Relaxed structures from a DFT study of a Si vacancy near the interface of Al2O3 on Si(001)

They can include metastable forms and reference structures, such as a clean host or a free molecule. Learned potentials proposed many of the starting structures, and made any amorphous part.

A periodic cell (Al54H4O93Si103, charge -4), relaxed in r2SCAN:
254
Lattice="10.8885 0 0 0 10.8885 0 0.0498 0.3116 31.9149" pbc="T T T"
O 1.259 4.17 0.12
O 3.947 7.058 0.081
Si 6.011 10.318 0.533
Si 8.349 2.533 0.623
Si 5.058 5.936 0.584
Si 10.66 0.368 0.732
Si 0.054 5.237 0.674
Si 2.477 3.201 0.754
Si 2.983 8.211 0.756
Si 7.656 8.55 0.787
Si 6.821 1.285 1.846
Si 1.306 6.925 1.861
Si 9.445 9.61 1.921
Si 1.424 1.495 1.974
Si 4.084 4.319 1.994
Si 4.284 9.644 2.015
Si 9.335 4.133 2.09
Si 6.755 6.731 2.051
Si 5.709 3.004 3.154
Si 2.877 0.17 3.262
Si 10.886 2.83 3.31
Si 2.714 5.664 3.337
Si 10.818 8.213 3.268
Si 8.207 0.133 3.361
Si 5.521 8.244 3.387
Si 7.564 4.878 3.846
Si 4.266 1.63 4.532
Si 1.397 9.653 4.54
Si 1.374 4.244 4.644
Si 9.364 6.76 4.564
Si 9.574 1.508 4.708
Si 4.105 6.97 4.724
Si 6.887 9.626 4.714
Si 5.699 5.587 5.742
Si 8.211 3.103 5.752
Si 2.841 2.91 5.933
Si 0.105 0.141 5.96
Si 5.534 0.219 5.961
Si 0.023 5.643 5.974
Si 8.284 8.281 6.02
Si 2.752 8.373 5.991
Si 6.941 1.651 7.226
Si 4.265 4.309 7.199
Si 1.466 1.535 7.307
Si 9.586 4.238 7.311
Si 6.846 6.949 7.314
Si 1.424 6.983 7.338
Si 4.152 9.732 7.323
Si 9.632 9.696 7.334
Si 8.265 0.233 8.631
Si 5.534 2.933 8.627
Si 2.869 5.611 8.618
Si 2.798 0.18 8.7
Si 0.081 2.897 8.671
Si 8.241 5.615 8.675
Si 5.522 8.348 8.677
Si 0.084 8.352 8.71
Si 4.18 1.564 10.003
Si 1.473 4.268 9.995
Si 6.887 4.26 10.043
Si 4.173 6.971 10.049
Si 9.59 7.005 10.039
Si 6.915 9.73 10.004
Si 9.614 1.54 10.071
Si 1.434 9.708 10.084
Si 5.568 0.221 11.345
Si 0.09 5.645 11.342
Si 2.792 2.882 11.367
Si 8.211 2.889 11.424
Si 5.575 5.641 11.424
Si 2.795 8.316 11.408
Si 8.244 8.358 11.412
Si 0.068 0.173 11.462
Si 4.201 4.209 12.689
Si 9.58 4.321 12.691
Si 4.226 9.715 12.652
Si 6.868 1.518 12.838
Si 1.446 1.554 12.805
Si 1.412 6.959 12.78
Si 6.944 6.994 12.841
Si 9.557 9.71 12.843
Si 10.881 2.968 14.034
Si 2.849 5.543 13.992
Si 2.892 11.016 14.034
Si 5.56 8.44 14.081
Si 5.485 2.882 14.165
Si 8.313 5.605 14.206
Si 0.021 8.3 14.155
Si 8.184 0.185 14.274
Si 4.184 6.989 15.253
Si 1.474 4.211 15.357
Si 1.489 9.684 15.352
Si 9.532 1.698 15.523
Si 6.875 4.219 15.527
Si 4.121 1.491 15.55
Si 9.623 6.971 15.682
Si 6.79 9.708 15.703
Si 0.511 0.627 16.374
Si 2.174 2.3 16.522
Si 5.729 5.926 16.623
Si 2.7 8.142 16.598
Si 0.546 5.836 16.723
Si 5.614 0.447 17.047
Si 7.98 2.744 17.025
Si 7.982 8.117 17.013
O 1.606 7.03 17.202
O 6.858 6.93 17.346
O 6.982 1.402 17.527
H 4.934 5.372 17.741
H 0.191 0.324 17.813
O 3.592 8.734 17.81
O 2.187 2.39 18.214
O 0.43 5.073 18.195
O 8.514 8.757 18.411
O 8.299 3.334 18.489
O 5.217 0.385 18.728
Al 1.598 0.858 19.198
Al 1.061 3.631 19.189
O 1.485 10.029 19.323
Al 7.014 0.894 19.376
Al 3.702 8.279 19.457
O 8.778 0.606 19.612
O 2.491 4.679 19.602
O 0.346 2.059 19.682
Al 1.143 6.052 19.713
O 5.399 7.607 19.653
O 5.414 4.684 19.848
O 7.913 5.6 19.875
Al 8.638 9.638 19.931
Al 6.251 6.149 20.035
O 2.234 7.475 20.032
Al 7.633 3.762 20.129
O 10.678 7.21 20.105
O 6.581 2.286 20.329
O 6.909 10.175 20.347
Al 4.427 0.231 20.379
Al 0.843 8.777 20.368
O 2.875 1.063 20.471
Al 9.837 1.599 20.617
Al 3.891 4.418 20.575
O 0.261 4.681 20.557
Al 9.113 6.622 20.705
O 4.266 9.426 20.694
O 10.148 9.615 20.833
Al 5.998 8.741 20.964
O 8.062 8.09 21.1
O 9.069 3.126 21.174
O 4.116 3.025 21.641
O 6.114 6.561 21.811
O 5.208 0.727 21.92
Al 2.78 1.89 22.032
O 3.402 5.479 22.019
O 10.593 0.926 22.055
Al 5.84 2.488 22.066
O 6.922 4.032 22.076
Al 10.431 4.416 22.125
O 1.358 9.199 22.137
O 9.08 5.681 22.243
O 1.499 3.107 22.371
Al 10.625 10.028 22.531
O 6.184 9.122 22.741
Al 4.652 6.441 22.763
O 7.357 1.65 22.92
Al 8.196 8.42 22.894
Al 6.648 10.917 22.9
Al 8.317 3.102 22.976
Al 2.164 4.625 22.98
O 0.711 5.586 23.064
Al 7.211 5.556 23.104
O 9.981 8.282 23.204
O 2.156 0.892 23.334
O 3.965 7.936 23.27
O 8.328 10.193 23.262
Al 2.411 8.741 23.423
Al 0.416 1.806 23.515
O 10.06 3.164 23.456
O 5.284 2.712 23.992
O 5.468 5.549 24.017
Al 10.885 6.959 23.963
O 7.636 7.133 23.972
O 7.941 4.328 24.321
Al 4.963 9.164 24.277
O 10.726 10.804 24.257
O 2.974 4.094 24.431
O 5.718 10.814 24.504
O 1.448 7.817 24.591
Al 4.729 4.182 24.729
O 3.189 9.754 24.708
Al 9.104 10.479 24.85
Al 2.126 0.429 25.095
Al 5.06 1.405 25.114
O 1.029 2.045 25.301
O 10.233 6.123 25.373
Al 8.856 5.027 25.615
O 5.681 8.262 25.647
O 3.427 1.551 25.718
Al 7.374 7.655 25.664
O 8.513 9.041 25.711
Al 2.3 3.149 25.886
O 8.525 0.624 26.172
Al 1.963 8.404 26.226
O 1.415 10.192 26.447
O 4.455 4.309 26.506
O 1.825 4.901 26.536
O 7.698 6.066 26.452
O 5.847 1.995 26.596
O 9.853 4.185 26.833
O 3.436 7.405 26.774
Al 0.258 5.7 26.947
Al 3.358 5.668 27.105
Al 7.337 1.355 27.202
O 0.762 7.485 27.188
Al 5.153 8.075 27.421
Al 8.197 9.718 27.385
Al 4.697 2.837 27.727
O 7.226 8.244 27.678
O 2.71 2.877 27.777
Al 0.396 10.824 27.787
Al 9.655 2.942 28.035
O 9.907 9.686 27.952
O 7.935 2.627 28.207
Al 7.589 6.544 28.188
O 7.031 10.853 28.212
O 10.584 1.476 28.348
O 5.611 6.505 28.259
O 4.665 9.417 28.346
O 9.412 6.844 28.541
Al 10.607 8.096 28.494
O 0.503 5.207 28.712
O 4.407 1.321 28.809
O 3.285 5.254 28.883
Al 2.673 1.514 28.999
O 5.57 3.762 28.989
Al 1.876 4.167 28.991
O 1.79 10.902 28.95
Al 5.436 10.709 29.158
O 7.934 5.185 29.293
Al 4.975 5.393 29.474
Al 7.252 3.608 29.588
O 9.901 3.49 29.698
Al 9.782 5.374 29.683
O 1.598 2.644 29.925
O 0.564 8.561 29.857
Al 10.799 2.045 30.281
Al 1.375 9.913 30.42
O 5.739 10.814 30.848
O 0.358 0.378 31.044
O 5.531 5.593 31.058
O 7.559 3.134 31.18
O 10.194 5.961 31.24
H 8.141 8.486 31.309
H 3.334 2.994 31.515
O 2.601 9.582 31.516
O 9.776 1.938 31.894

A periodic cell (Al54H4O93Si103, charge -4), relaxed in r2SCAN:
254
Lattice="10.8885 0 0 0 10.8885 0 0.0498 0.3116 31.9149" pbc="T T T"
O 3.911 7.057 0.017
O 9.727 1.769 0.058
O 1.107 4.145 0.322
Si 5.1 5.999 0.509
Si 5.982 10.385 0.493
Si 7.684 8.712 0.602
Si 8.29 2.625 0.66
Si 2.976 8.208 0.735
Si 10.644 0.474 0.773
Si 2.409 3.226 0.842
Si 10.838 5.299 0.777
Si 6.969 6.775 1.73
Si 6.817 1.277 1.852
Si 1.319 6.949 1.887
Si 9.466 9.645 1.879
Si 4.113 4.363 1.96
Si 4.323 9.6 2.005
Si 1.383 1.535 2.082
Si 9.103 4.29 2.25
Si 5.568 2.858 3.145
Si 2.874 0.119 3.272
Si 2.725 5.644 3.337
Si 5.676 8.149 3.265
Si 10.865 8.269 3.276
Si 8.215 0.107 3.355
Si 10.793 2.906 3.384
Si 7.273 4.201 4.238
Si 9.466 6.774 4.499
Si 4.219 1.528 4.586
Si 4.222 6.916 4.635
Si 1.464 9.609 4.564
Si 9.621 1.418 4.727
Si 1.393 4.235 4.676
Si 6.93 9.555 4.691
Si 5.747 5.518 5.769
Si 0.162 0.074 5.991
Si 5.556 0.119 5.964
Si 2.837 2.863 5.957
Si 8.261 2.858 5.951
Si 0.059 5.659 5.975
Si 8.369 8.239 5.989
Si 2.846 8.285 5.971
Si 4.301 4.222 7.221
Si 1.489 1.486 7.342
Si 6.92 1.489 7.337
Si 9.636 4.226 7.323
Si 6.941 6.903 7.298
Si 4.181 9.659 7.34
Si 1.495 6.926 7.351
Si 9.673 9.638 7.355
Si 2.923 5.561 8.638
Si 2.828 0.121 8.717
Si 8.316 0.137 8.694
Si 0.106 2.853 8.689
Si 5.551 2.861 8.675
Si 8.281 5.567 8.701
Si 0.142 8.3 8.715
Si 5.565 8.27 8.668
Si 4.192 1.5 10.041
Si 1.513 4.217 10.008
Si 6.944 9.643 10.031
Si 9.641 1.501 10.1
Si 6.917 4.21 10.062
Si 4.218 6.918 10.067
Si 9.638 6.962 10.052
Si 1.461 9.663 10.107
Si 5.599 0.159 11.357
Si 2.809 2.829 11.39
Si 8.237 2.847 11.444
Si 0.134 5.599 11.351
Si 5.611 5.594 11.443
Si 2.829 8.268 11.415
Si 8.284 8.303 11.435
Si 0.101 0.139 11.483
Si 4.223 4.166 12.696
Si 9.611 4.286 12.696
Si 4.254 9.665 12.665
Si 1.468 1.516 12.837
Si 6.892 1.471 12.849
Si 1.445 6.918 12.791
Si 6.977 6.949 12.861
Si 9.583 9.676 12.858
Si 10.902 2.937 14.038
Si 2.876 5.504 13.995
Si 2.922 10.975 14.032
Si 5.59 8.4 14.086
Si 5.506 2.836 14.162
Si 8.347 5.569 14.208
Si 0.05 8.265 14.151
Si 8.208 0.154 14.286
Si 4.204 6.957 15.257
Si 1.511 9.652 15.348
Si 1.491 4.183 15.358
Si 4.133 1.462 15.547
Si 9.55 1.677 15.53
Si 6.897 4.187 15.51
Si 9.642 6.951 15.683
Si 6.806 9.681 15.708
Si 0.531 0.596 16.368
Si 2.185 2.271 16.51
Si 5.756 5.895 16.612
Si 2.716 8.114 16.591
Si 0.562 5.817 16.714
Si 5.629 0.43 17.037
Si 7.992 2.729 17.015
Si 7.995 8.094 17.014
O 1.629 7.002 17.214
O 6.879 6.897 17.354
O 6.991 1.392 17.521
H 4.968 5.323 17.724
H 0.194 0.287 17.804
O 3.596 8.733 17.798
O 2.196 2.385 18.203
O 0.419 5.063 18.189
O 8.516 8.744 18.415
O 8.297 3.335 18.477
O 5.225 0.382 18.721
Al 1.601 0.856 19.182
Al 1.074 3.63 19.171
O 1.499 10.027 19.325
Al 7.012 0.903 19.368
Al 3.697 8.293 19.448
O 8.777 0.616 19.604
O 2.501 4.69 19.572
O 5.4 7.626 19.629
O 0.351 2.062 19.671
Al 1.147 6.057 19.692
O 5.423 4.695 19.841
O 7.913 5.615 19.861
Al 8.638 9.651 19.922
Al 6.251 6.168 20.003
O 2.235 7.479 20.032
Al 7.624 3.778 20.108
O 10.678 7.213 20.095
O 6.58 2.297 20.32
Al 4.427 0.234 20.366
Al 0.843 8.779 20.364
O 6.91 10.191 20.352
O 2.877 1.067 20.46
Al 9.835 1.617 20.601
Al 3.893 4.431 20.554
O 0.289 4.682 20.559
Al 9.104 6.648 20.687
O 4.267 9.431 20.692
O 10.148 9.624 20.824
Al 6 8.744 20.956
O 8.055 8.109 21.094
O 9.062 3.146 21.158
O 4.113 3.041 21.621
O 6.104 6.589 21.787
O 5.198 0.744 21.91
O 10.579 0.943 22.048
Al 2.792 1.891 22.02
Al 5.834 2.507 22.049
O 3.395 5.492 22.001
O 6.916 4.052 22.067
Al 10.41 4.445 22.106
O 1.349 9.206 22.134
O 9.069 5.707 22.227
O 1.512 3.108 22.377
Al 10.621 10.043 22.522
Al 4.641 6.466 22.738
O 6.179 9.136 22.736
O 7.343 1.672 22.918
Al 8.184 8.443 22.888
Al 6.639 10.934 22.886
Al 8.308 3.122 22.964
Al 2.15 4.646 22.958
O 0.696 5.606 23.056
Al 7.201 5.578 23.088
O 9.969 8.302 23.196
O 2.152 0.893 23.318
O 3.951 7.956 23.263
O 8.318 10.215 23.259
O 10.053 3.191 23.434
Al 2.395 8.755 23.425
Al 0.419 1.841 23.483
O 5.258 2.741 23.97
O 5.458 5.577 23.995
Al 10.872 6.981 23.953
O 7.628 7.152 23.965
O 7.934 4.354 24.313
Al 4.949 9.184 24.266
O 10.727 10.81 24.253
O 2.947 4.155 24.437
O 5.696 10.835 24.486
O 1.428 7.837 24.595
Al 4.711 4.213 24.706
O 3.164 9.761 24.723
Al 9.102 10.498 24.844
Al 2.1 0.449 25.081
Al 5.045 1.43 25.09
O 1.012 2.073 25.272
O 10.223 6.154 25.371
Al 8.841 5.058 25.609
O 5.671 8.289 25.634
O 3.41 1.578 25.687
Al 7.365 7.684 25.653
O 8.51 9.061 25.706
Al 2.284 3.165 25.86
O 8.503 0.635 26.172
Al 1.945 8.454 26.221
O 4.446 4.346 26.483
O 7.695 6.106 26.454
O 1.401 10.242 26.463
O 5.836 2.025 26.569
O 1.796 4.916 26.593
O 9.831 4.227 26.84
O 3.417 7.446 26.753
Al 0.225 5.76 26.954
Al 3.359 5.713 27.069
Al 7.321 1.392 27.195
O 0.737 7.541 27.2
Al 5.143 8.119 27.407
Al 8.177 9.764 27.371
O 2.694 2.894 27.73
Al 4.682 2.865 27.694
O 7.2 8.29 27.669
Al 0.375 10.882 27.798
Al 9.626 2.993 28.049
O 9.885 9.744 27.95
O 7.91 2.661 28.213
O 5.592 6.541 28.232
Al 7.57 6.593 28.188
O 7.002 10.894 28.206
O 10.574 1.542 28.348
O 4.639 9.452 28.336
Al 10.581 8.16 28.509
O 9.378 6.916 28.583
O 0.456 5.278 28.724
O 4.375 1.365 28.778
Al 1.844 4.223 28.844
O 3.266 5.293 28.836
Al 2.646 1.576 28.992
O 5.552 3.788 28.956
O 1.76 10.966 28.979
Al 5.4 10.76 29.134
O 7.908 5.227 29.29
Al 4.947 5.415 29.424
Al 7.223 3.652 29.594
O 9.86 3.548 29.712
Al 9.749 5.433 29.71
O 1.581 2.754 29.88
O 0.508 8.65 29.885
Al 10.8 2.156 30.315
Al 1.33 9.996 30.454
O 5.653 10.919 30.83
O 5.498 5.579 31.006
O 0.35 0.502 31.081
H 8.205 8.81 31.101
O 7.522 3.184 31.197
O 10.131 5.963 31.302
H 3.166 2.985 31.56
O 2.543 9.621 31.556

A periodic cell (Al54H4O93Si103, charge -3, net moment 1 μB), relaxed in r2SCAN:
254
Lattice="10.8885 0 0 0 10.8885 0 0.0498 0.3116 31.9149" pbc="T T T"
O 3.928 7.059 0.091
O 1.193 4.147 0.185
Si 6.002 10.284 0.533
Si 8.33 2.519 0.616
Si 5.03 5.926 0.579
Si 10.646 0.369 0.724
Si 0.013 5.244 0.701
Si 2.438 3.19 0.768
Si 2.961 8.21 0.76
Si 7.655 8.514 0.811
Si 6.814 1.259 1.837
Si 1.29 6.923 1.868
Si 9.437 9.605 1.92
Si 1.405 1.48 1.982
Si 4.058 4.312 1.984
Si 4.269 9.636 2.015
Si 9.293 4.108 2.12
Si 6.713 6.712 2.077
Si 5.691 2.991 3.122
Si 2.865 0.159 3.263
Si 10.879 2.822 3.319
Si 2.703 5.661 3.337
Si 10.805 8.21 3.27
Si 8.202 0.127 3.361
Si 5.504 8.251 3.398
Si 7.536 4.856 3.851
Si 4.256 1.623 4.53
Si 1.37 4.241 4.646
Si 9.358 6.76 4.589
Si 1.393 9.642 4.55
Si 9.573 1.496 4.711
Si 4.092 6.97 4.721
Si 6.884 9.626 4.717
Si 5.713 5.612 5.731
Si 8.233 3.109 5.753
Si 2.84 2.909 5.929
Si 0.107 0.138 5.966
Si 5.532 0.219 5.959
Si 0.029 5.642 5.983
Si 8.284 8.292 6.029
Si 2.752 8.372 6.001
Si 6.936 1.66 7.214
Si 4.284 4.302 7.181
Si 1.47 1.534 7.306
Si 9.594 4.241 7.32
Si 1.426 6.984 7.344
Si 6.855 6.955 7.319
Si 4.152 9.735 7.324
Si 9.639 9.697 7.34
Si 8.272 0.242 8.619
Si 5.538 2.934 8.624
Si 2.883 5.616 8.606
Si 2.798 0.18 8.699
Si 0.087 2.893 8.67
Si 8.243 5.615 8.679
Si 0.087 8.351 8.713
Si 5.521 8.351 8.674
Si 4.182 1.563 9.998
Si 1.486 4.267 9.983
Si 6.888 4.26 10.041
Si 4.178 6.974 10.046
Si 9.594 7.004 10.039
Si 6.917 9.738 9.992
Si 9.617 1.542 10.068
Si 1.435 9.708 10.084
Si 5.57 0.221 11.34
Si 0.103 5.641 11.333
Si 2.798 2.883 11.362
Si 8.215 2.89 11.42
Si 5.578 5.642 11.421
Si 2.799 8.317 11.406
Si 8.247 8.369 11.406
Si 0.068 0.173 11.461
Si 4.23 9.717 12.649
Si 4.204 4.211 12.685
Si 9.589 4.322 12.682
Si 6.871 1.518 12.83
Si 1.448 1.556 12.796
Si 1.417 6.959 12.773
Si 6.944 7.003 12.832
Si 9.558 9.712 12.841
Si 10.881 2.97 14.033
Si 2.853 5.544 13.992
Si 2.895 11.019 14.029
Si 0.024 8.3 14.149
Si 5.562 8.444 14.08
Si 5.487 2.885 14.158
Si 8.317 5.609 14.194
Si 8.184 0.183 14.269
Si 4.186 6.992 15.25
Si 1.489 9.689 15.345
Si 1.474 4.213 15.353
Si 4.124 1.497 15.546
Si 9.534 1.695 15.517
Si 6.878 4.222 15.517
Si 9.626 6.972 15.675
Si 6.795 9.707 15.702
Si 0.509 0.626 16.374
Si 2.177 2.303 16.529
Si 5.731 5.926 16.621
Si 2.702 8.147 16.597
Si 0.545 5.833 16.728
Si 7.982 2.747 17.025
Si 7.99 8.119 17.011
Si 5.614 0.45 17.053
O 1.604 7.033 17.182
O 6.866 6.931 17.324
O 6.983 1.405 17.516
H 4.941 5.367 17.739
H 0.195 0.33 17.812
O 3.594 8.735 17.806
O 2.183 2.384 18.214
O 0.435 5.071 18.195
O 8.523 8.76 18.405
O 8.299 3.342 18.484
O 5.214 0.389 18.721
Al 1.601 0.857 19.219
Al 1.06 3.63 19.203
O 1.485 10.03 19.313
Al 7.018 0.896 19.378
Al 3.71 8.276 19.454
O 8.78 0.609 19.607
O 2.492 4.676 19.602
O 5.408 7.608 19.639
O 0.346 2.057 19.686
Al 1.146 6.051 19.725
O 5.41 4.687 19.842
O 7.912 5.604 19.872
Al 8.64 9.64 19.93
Al 6.249 6.148 20.04
O 2.237 7.474 20.023
Al 7.633 3.766 20.132
O 10.679 7.209 20.105
O 6.581 2.289 20.323
O 6.907 10.175 20.331
Al 4.433 0.227 20.384
Al 0.844 8.778 20.366
O 2.882 1.061 20.475
Al 9.835 1.599 20.622
Al 3.892 4.418 20.578
O 0.262 4.678 20.56
Al 9.111 6.628 20.704
O 4.272 9.421 20.69
O 10.151 9.619 20.828
Al 6.006 8.736 20.962
O 8.061 8.097 21.095
O 9.067 3.128 21.171
O 4.121 3.026 21.64
O 6.11 6.571 21.808
O 5.212 0.727 21.92
Al 2.791 1.889 22.038
O 3.4 5.48 22.019
O 10.591 0.926 22.057
Al 5.842 2.489 22.066
O 6.922 4.036 22.072
Al 10.426 4.424 22.128
O 1.36 9.197 22.132
O 9.077 5.685 22.24
O 1.509 3.106 22.375
Al 10.627 10.026 22.531
O 6.191 9.125 22.738
Al 4.65 6.445 22.763
O 7.357 1.654 22.918
Al 8.192 8.425 22.895
Al 6.65 10.919 22.908
Al 8.317 3.104 22.977
Al 2.163 4.628 22.984
O 0.709 5.589 23.06
Al 7.21 5.558 23.105
O 9.979 8.283 23.198
O 2.156 0.887 23.329
O 3.966 7.941 23.266
O 8.331 10.197 23.266
Al 2.409 8.741 23.422
Al 0.421 1.812 23.509
O 10.062 3.168 23.45
O 5.28 2.713 23.99
O 5.469 5.551 24.012
Al 10.882 6.962 23.962
O 7.637 7.135 23.971
O 7.942 4.33 24.319
Al 4.961 9.165 24.278
O 10.736 10.796 24.259
O 2.97 4.11 24.442
O 5.715 10.814 24.503
O 1.445 7.816 24.591
Al 4.73 4.185 24.73
O 3.184 9.75 24.712
Al 9.114 10.474 24.854
Al 2.117 0.423 25.09
Al 5.055 1.404 25.111
O 1.024 2.046 25.296
O 10.238 6.123 25.373
Al 8.856 5.03 25.614
O 5.682 8.264 25.645
O 3.42 1.547 25.706
Al 7.376 7.657 25.663
O 8.523 9.035 25.714
Al 2.302 3.138 25.881
O 8.527 0.614 26.178
Al 1.963 8.408 26.224
O 4.463 4.31 26.506
O 7.701 6.07 26.453
O 1.414 10.195 26.451
O 5.842 1.987 26.596
O 1.824 4.883 26.577
O 9.851 4.189 26.834
O 3.436 7.406 26.767
Al 0.253 5.707 26.951
Al 3.372 5.671 27.101
Al 7.334 1.35 27.2
O 0.761 7.488 27.192
Al 5.154 8.079 27.419
Al 8.2 9.72 27.385
Al 4.701 2.835 27.728
O 7.221 8.249 27.677
O 2.722 2.861 27.765
Al 0.394 10.832 27.784
Al 9.647 2.947 28.032
O 9.909 9.691 27.961
O 7.929 2.627 28.201
Al 7.586 6.55 28.188
O 7.032 10.853 28.218
O 10.583 1.485 28.349
O 5.609 6.506 28.257
O 4.658 9.416 28.348
Al 10.608 8.1 28.5
O 9.404 6.856 28.557
O 0.488 5.217 28.723
O 4.411 1.321 28.824
Al 1.871 4.169 28.922
O 3.287 5.252 28.875
Al 2.675 1.516 29.002
O 5.57 3.761 28.992
O 1.784 10.908 28.956
Al 5.437 10.705 29.156
O 7.926 5.189 29.296
Al 4.973 5.391 29.468
Al 7.253 3.608 29.582
O 9.882 3.492 29.701
Al 9.773 5.38 29.688
O 1.594 2.665 29.906
O 0.558 8.556 29.874
Al 10.801 2.057 30.268
Al 1.366 9.917 30.418
O 5.745 10.783 30.852
O 0.351 0.39 31.044
O 5.516 5.597 31.058
O 7.541 3.134 31.182
O 10.155 5.949 31.265
H 8.136 8.43 31.341
H 3.285 2.993 31.522
O 2.579 9.593 31.534
O 9.768 1.948 31.901
